GaGeAsS (P3m1, #156) | r²SCAN+rVV10 and r²SCAN | phonon frequency ω of the mode with the highest Raman intensity 164 cm⁻¹ | percent area of the most intense Raman band 58 | absolute Raman efficiency of the dominant peak 6700 ×10⁻⁹ per cm per sr | sum of the scattering efficiencies of all Raman lines 11000 ×10⁻⁹ per cm per sr | directionally averaged high-frequency permittivity 8.34
Ca7H12Cl2 (P-6) | r2SCAN | phonon frequency ω of the mode with the highest Raman intensity 746 cm⁻¹ | percent area of the most intense Raman band 17 | absolute Raman efficiency of the dominant peak 34 ×10⁻⁹ per cm per sr | sum of the scattering efficiencies of all Raman lines 200 ×10⁻⁹ per cm per sr | directionally averaged high-frequency permittivity 3.93
GaAg$_2$SbSe$_4$ (I-4, #82) | r²SCAN+rVV10 and r²SCAN | phonon frequency ω of the mode with the highest Raman intensity 154 cm⁻¹ | percent area of the most intense Raman band 37 | absolute Raman efficiency of the dominant peak 5200 ×10⁻⁹ per cm per sr | sum of the scattering efficiencies of all Raman lines 14000 ×10⁻⁹ per cm per sr | directionally averaged high-frequency permittivity 9.31
junitoite (CaZn$_2$Si$_2$O$_7$·H$_2$O) | r2SCAN | phonon frequency ω of the mode with the highest Raman intensity 3466 cm⁻¹ | percent area of the most intense Raman band 21 | absolute Raman efficiency of the dominant peak 25 ×10⁻⁹ per cm per sr | sum of the scattering efficiencies of all Raman lines 120 ×10⁻⁹ per cm per sr | directionally averaged high-frequency permittivity 2.83
MgSrBaP$_2$ (Cmc2$_1$, #36) | r²SCAN+rVV10 and r²SCAN | phonon frequency ω of the mode with the highest Raman intensity 99 cm⁻¹ | percent area of the most intense Raman band 14 | absolute Raman efficiency of the dominant peak 300 ×10⁻⁹ per cm per sr | sum of the scattering efficiencies of all Raman lines 2200 ×10⁻⁹ per cm per sr | directionally averaged high-frequency permittivity 7.21
Nd3CuSiS7 (P6_3) | r2SCAN | phonon frequency ω of the mode with the highest Raman intensity 398 cm⁻¹ | percent area of the most intense Raman band 23 | absolute Raman efficiency of the dominant peak 350 ×10⁻⁹ per cm per sr | sum of the scattering efficiencies of all Raman lines 1500 ×10⁻⁹ per cm per sr | directionally averaged high-frequency permittivity 6.78
CdIn4P4S (R3m) | r²SCAN+rVV10 and r²SCAN | phonon frequency ω of the mode with the highest Raman intensity 332 cm⁻¹ | percent area of the most intense Raman band 22 | absolute Raman efficiency of the dominant peak 630 ×10⁻⁹ per cm per sr | sum of the scattering efficiencies of all Raman lines 2900 ×10⁻⁹ per cm per sr | directionally averaged high-frequency permittivity 8.76
VGaO$_4$ (I-4, #82) | r2SCAN | phonon frequency ω of the mode with the highest Raman intensity 279 cm⁻¹ | percent area of the most intense Raman band 30 | absolute Raman efficiency of the dominant peak 98 ×10⁻⁹ per cm per sr | sum of the scattering efficiencies of all Raman lines 330 ×10⁻⁹ per cm per sr | directionally averaged high-frequency permittivity 2.79
tetragonal ZnF$_2$ | r2SCAN | phonon frequency ω of the mode with the highest Raman intensity 343 cm⁻¹ | percent area of the most intense Raman band 50 | absolute Raman efficiency of the dominant peak 7.1 ×10⁻⁹ per cm per sr | sum of the scattering efficiencies of all Raman lines 14 ×10⁻⁹ per cm per sr | directionally averaged high-frequency permittivity 2.42
AgLa$_3$GeS$_7$ (P6$_3$, #173) | r2SCAN | phonon frequency ω of the mode with the highest Raman intensity 360 cm⁻¹ | percent area of the most intense Raman band 40 | absolute Raman efficiency of the dominant peak 1100 ×10⁻⁹ per cm per sr | sum of the scattering efficiencies of all Raman lines 2800 ×10⁻⁹ per cm per sr | directionally averaged high-frequency permittivity 6.70
CuMg2AlSe4 (I-42m) | r2SCAN | phonon frequency ω of the mode with the highest Raman intensity 167 cm⁻¹ | percent area of the most intense Raman band 48 | absolute Raman efficiency of the dominant peak 680 ×10⁻⁹ per cm per sr | sum of the scattering efficiencies of all Raman lines 1400 ×10⁻⁹ per cm per sr | directionally averaged high-frequency permittivity 5.40
Zn(NH$_3$)CO$_3$ (Pna2$_1$, #33) | r²SCAN+rVV10 and r²SCAN | phonon frequency ω of the mode with the highest Raman intensity 3368 cm⁻¹ | percent area of the most intense Raman band 21 | absolute Raman efficiency of the dominant peak 65 ×10⁻⁹ per cm per sr | sum of the scattering efficiencies of all Raman lines 300 ×10⁻⁹ per cm per sr | directionally averaged high-frequency permittivity 2.45
SnAg$_2$SrSeS$_3$ (P1, #1) | r²SCAN+rVV10 and r²SCAN | phonon frequency ω of the mode with the highest Raman intensity 336 cm⁻¹ | percent area of the most intense Raman band 35 | absolute Raman efficiency of the dominant peak 4700 ×10⁻⁹ per cm per sr | sum of the scattering efficiencies of all Raman lines 13000 ×10⁻⁹ per cm per sr | directionally averaged high-frequency permittivity 6.71
Mg2Cd2Te3Se (C2) | r²SCAN+rVV10 and r²SCAN | phonon frequency ω of the mode with the highest Raman intensity 58 cm⁻¹ | percent area of the most intense Raman band 41 | absolute Raman efficiency of the dominant peak 340 ×10⁻⁹ per cm per sr | sum of the scattering efficiencies of all Raman lines 840 ×10⁻⁹ per cm per sr | directionally averaged high-frequency permittivity 5.85
Al$_4$As$_2$O$_9$ (Pbam, #55) | r2SCAN | phonon frequency ω of the mode with the highest Raman intensity 390 cm⁻¹ | percent area of the most intense Raman band 24 | absolute Raman efficiency of the dominant peak 130 ×10⁻⁹ per cm per sr | sum of the scattering efficiencies of all Raman lines 550 ×10⁻⁹ per cm per sr | directionally averaged high-frequency permittivity 3.36
Al$_4$CdAs$_4$S (R3m, #160) | r2SCAN | phonon frequency ω of the mode with the highest Raman intensity 357 cm⁻¹ | percent area of the most intense Raman band 30 | absolute Raman efficiency of the dominant peak 260 ×10⁻⁹ per cm per sr | sum of the scattering efficiencies of all Raman lines 860 ×10⁻⁹ per cm per sr | directionally averaged high-frequency permittivity 7.67
Cu$_2$BiLaO$_2$S$_2$ (P4mm, #99) | r2SCAN | phonon frequency ω of the mode with the highest Raman intensity 61 cm⁻¹ | percent area of the most intense Raman band 40 | absolute Raman efficiency of the dominant peak 9600 ×10⁻⁹ per cm per sr | sum of the scattering efficiencies of all Raman lines 24000 ×10⁻⁹ per cm per sr | directionally averaged high-frequency permittivity 8.62
Al$_2$GeS (I-42d, #122) | r2SCAN | phonon frequency ω of the mode with the highest Raman intensity 318 cm⁻¹ | percent area of the most intense Raman band 77 | absolute Raman efficiency of the dominant peak 7500 ×10⁻⁹ per cm per sr | sum of the scattering efficiencies of all Raman lines 9700 ×10⁻⁹ per cm per sr | directionally averaged high-frequency permittivity 8.90
CaAl2Si6O16 (P1) | r2SCAN | phonon frequency ω of the mode with the highest Raman intensity 208 cm⁻¹ | percent area of the most intense Raman band 12 | absolute Raman efficiency of the dominant peak 8.3 ×10⁻⁹ per cm per sr | sum of the scattering efficiencies of all Raman lines 69 ×10⁻⁹ per cm per sr | directionally averaged high-frequency permittivity 2.31
Ti$_4$BaO$_9$ (Pmmn, #59) | r2SCAN | phonon frequency ω of the mode with the highest Raman intensity 123 cm⁻¹ | percent area of the most intense Raman band 19 | absolute Raman efficiency of the dominant peak 1000 ×10⁻⁹ per cm per sr | sum of the scattering efficiencies of all Raman lines 5300 ×10⁻⁹ per cm per sr | directionally averaged high-frequency permittivity 5.21
Na$_2$S$_4$O$_6$·2H$_2$O (C2, #5) | r2SCAN | phonon frequency ω of the mode with the highest Raman intensity 380 cm⁻¹ | percent area of the most intense Raman band 10 | absolute Raman efficiency of the dominant peak 65 ×10⁻⁹ per cm per sr | sum of the scattering efficiencies of all Raman lines 680 ×10⁻⁹ per cm per sr | directionally averaged high-frequency permittivity 2.54
NaNO2 (Imm2) | r2SCAN | phonon frequency ω of the mode with the highest Raman intensity 139 cm⁻¹ | percent area of the most intense Raman band 48 | absolute Raman efficiency of the dominant peak 82 ×10⁻⁹ per cm per sr | sum of the scattering efficiencies of all Raman lines 170 ×10⁻⁹ per cm per sr | directionally averaged high-frequency permittivity 2.19
TeSe$_2$ (P2$_1$, #4) | r²SCAN+rVV10 and r²SCAN | phonon frequency ω of the mode with the highest Raman intensity 221 cm⁻¹ | percent area of the most intense Raman band 16 | absolute Raman efficiency of the dominant peak 26000 ×10⁻⁹ per cm per sr | sum of the scattering efficiencies of all Raman lines 160000 ×10⁻⁹ per cm per sr | directionally averaged high-frequency permittivity 11.41
wurtzite BeO (P63mc) | r2SCAN | phonon frequency ω of the mode with the highest Raman intensity 695 cm⁻¹ | percent area of the most intense Raman band 42 | absolute Raman efficiency of the dominant peak 5.6 ×10⁻⁹ per cm per sr | sum of the scattering efficiencies of all Raman lines 13 ×10⁻⁹ per cm per sr | directionally averaged high-frequency permittivity 2.95; vs experiment: electronic permittivity 3 (wurtzite)
SnSiSe4 (P-42c) | r²SCAN+rVV10 and r²SCAN | phonon frequency ω of the mode with the highest Raman intensity 194 cm⁻¹ | percent area of the most intense Raman band 58 | absolute Raman efficiency of the dominant peak 15000 ×10⁻⁹ per cm per sr | sum of the scattering efficiencies of all Raman lines 26000 ×10⁻⁹ per cm per sr | directionally averaged high-frequency permittivity 6.91
Sr$_6$YGaB$_6$O$_{18}$ (R-3, #148) | r2SCAN | phonon frequency ω of the mode with the highest Raman intensity 945 cm⁻¹ | percent area of the most intense Raman band 17 | absolute Raman efficiency of the dominant peak 16 ×10⁻⁹ per cm per sr | sum of the scattering efficiencies of all Raman lines 97 ×10⁻⁹ per cm per sr | directionally averaged high-frequency permittivity 3.06
Bi2MgHfO6 (R3) | r2SCAN | phonon frequency ω of the mode with the highest Raman intensity 72 cm⁻¹ | percent area of the most intense Raman band 25 | absolute Raman efficiency of the dominant peak 680 ×10⁻⁹ per cm per sr | sum of the scattering efficiencies of all Raman lines 2700 ×10⁻⁹ per cm per sr | directionally averaged high-frequency permittivity 5.16
BS2 (P21/c) | r²SCAN+rVV10 and r²SCAN | phonon frequency ω of the mode with the highest Raman intensity 85 cm⁻¹ | percent area of the most intense Raman band 20 | absolute Raman efficiency of the dominant peak 430 ×10⁻⁹ per cm per sr | sum of the scattering efficiencies of all Raman lines 2200 ×10⁻⁹ per cm per sr | directionally averaged high-frequency permittivity 4.27
RuTaAs (F-43m, #216) | r2SCAN | phonon frequency ω of the mode with the highest Raman intensity 179 cm⁻¹ | percent area of the most intense Raman band 59 | absolute Raman efficiency of the dominant peak 4700 ×10⁻⁹ per cm per sr | sum of the scattering efficiencies of all Raman lines 8000 ×10⁻⁹ per cm per sr | directionally averaged high-frequency permittivity 17.97
GaCrCo$_2$ (Fm-3m, #225) | r2SCAN | phonon frequency ω of the mode with the highest Raman intensity 241 cm⁻¹
Be$_2$CdSe$_3$ (Fdd2, #43) | r2SCAN | phonon frequency ω of the mode with the highest Raman intensity 185 cm⁻¹ | percent area of the most intense Raman band 33 | absolute Raman efficiency of the dominant peak 360 ×10⁻⁹ per cm per sr | sum of the scattering efficiencies of all Raman lines 1100 ×10⁻⁹ per cm per sr | directionally averaged high-frequency permittivity 5.96
Mg$_2$B$_{24}$C (P-4n2, #118) | r2SCAN | phonon frequency ω of the mode with the highest Raman intensity 457 cm⁻¹ | percent area of the most intense Raman band 12 | absolute Raman efficiency of the dominant peak 480 ×10⁻⁹ per cm per sr | sum of the scattering efficiencies of all Raman lines 3900 ×10⁻⁹ per cm per sr | directionally averaged high-frequency permittivity 7.81